Compound	Symmetry	Case	observed	Functional	Remark	Calculated band-gap energy [eV]
CuHfInNi	F-43m, #216	-1% isotropic strain within the (001) plane	-	DFT (PBEsol)	-	0.00
Bi5O8SSb	P1, #1	-	-	hybrid DFT (HSE06)	-	2.55
Ag2CoCuN2Pb4	I4/mmm, #139	-	-	vdW-DF-cx	-	0.00
CsMgP	P4/nmm, #129	-	-	hybrid DFT (HSE06)	-	2.01
B19 MoRh	-	+2.4% axial strain in the [010] direction	unstrained MoRh (phase not stated): band gap = 0 eV (a metal, no gap)	DFT (PBEsol)	-	0.00
Au5Y	P6/mmm, #191	-	-	hybrid DFT (HSE06)	-	0.00
MgN2Zr	I4_1/amd, #141	-1% isotropic strain within the (001) plane	-	DFT (PBEsol)	-	0.51
Sc2InN3	C2/m	-	-	DFT (r2SCAN)	-	1.24
ScZr2MgN	P4/mmm	-	-	DFT (PBEsol)	-	0.00
Ir5Ru	Cmmm, #65	+3% isotropic strain within the (001) plane	-	DFT (r2SCAN)	-	0.00
ordered Ge0.125Si0.875	I-42m, #121	(001) in-plane biaxial strain of +3%, no out-of-plane cell relaxation	-	hybrid DFT (HSE06)	-	0.92
LiZrRhSn	F-43m	-1.5% biaxial strain in the (001) plane	-	evGW@r²SCAN	-	1.71
ordered Cs0.5Li0.5CuBr2	I222, #23	+1% axial strain in the [100] direction	-	DD-RSH-CAM	doubtful: the differences between the cells may be largely numerical noise or rounding	5.86
CuKO	I4/mmm, #139	-1.5% isotropic strain within the (001) plane	-	DD-r²SCANH	-	3.95
In3PSb2	P3m1, #156	-	-	HISS+SOC	doubtful: so small a gap may close between the k-points	0.04
TiPtS3Se	P3m1	-	-	HISS+SOC	-	0.76